Calculated properties

At the transition-state theory with Eckart tunneling on r2SCAN-D4//ωB97X-D3(BJ) level, the gas-phase conversion of BHCl2 to BH2Cl via protonolysis by H2 with release of HCl (remark: the same calculation in ωB97M-V missed its lab check on rates) shows a common logarithm of the high-pressure limiting rate coefficient in cm³ molecule⁻¹ s⁻¹ at 100 °C of -29.6, a common logarithm of the high-pressure limiting rate coefficient in cm³ molecule⁻¹ s⁻¹ at 200 °C of -25.8, a common logarithm of the high-pressure limiting rate coefficient in cm³ molecule⁻¹ s⁻¹ at 300 °C of -23.3 and a common logarithm of the high-pressure limiting rate coefficient in cm³ molecule⁻¹ s⁻¹ at 400 °C of -21.6.

According to r2SCAN with HSE06 band edges, Ta on Al's site in Ga7AlAs8 in F-43m (an ordered alloy) (remark: spin-orbit coupling matters here, and is left out; less sure for a partly filled d or f shell; a charge may not be stable) has an ε(2+/+) − Ev of 0.23 eV and an Ec − ε(2+/+) of 1.25 eV.

According to LAK on r2SCAN geometries, a Ga atom (bonded to 4 O; 2.89 Å from the defect) at an O vacancy holding two H (charge 0; as two H on metals; the missing O was bonded to 3 Ga; nearest metals Ga at 2.0 Å, Ga at 2.1 Å, Ga at 2.5 Å, Ga at 3.4 Å and In at 3.5 Å) in indium gallium oxide (amorphous, 1 In per 5 Ga) (remark: such values missed their lab check; a learned potential made the glass) has a ⁷¹Ga C_Q of -13.5 MHz.

At the LAK on r2SCAN geometries level, an In atom (bonded to 5 O; 3.82 Å from the defect) at an O vacancy holding one H (charge +1; as H on metal; the missing O was bonded to 2 In and 1 Ga; nearest metals Ga at 1.7 Å, In at 2.1 Å, In at 2.3 Å, Ga at 3.4 Å and Ga at 3.5 Å) in indium gallium oxide (amorphous, 1 In per 2 Ga) (remark: such values missed their lab check, which had only other elements; a learned potential made the glass) shows a C_Q (e²qQ/h) of ¹¹⁵In of 148 MHz.